First-principles data

| crystal | space group | method | result |
|---|---|---|---|
| Ga₆NP₅ | C222 | mBJ | direction-averaged hole mass mh (harmonic mean) 0.327 m0 |
| InGa2Sb3 | P3m1 | PET-OMat-S (machine-learned potential) | stiffness matrix element C44 19.31 GPa; Poisson's ratio (Voigt–Reuss–Hill average) 0.263; Vickers hardness HV from an empirical formula 3.391 GPa; speed of sound (longitudinal, polycrystalline) 3.623 km/s; polycrystalline transverse sound velocity 2.055 km/s; θD^el 213.7 K |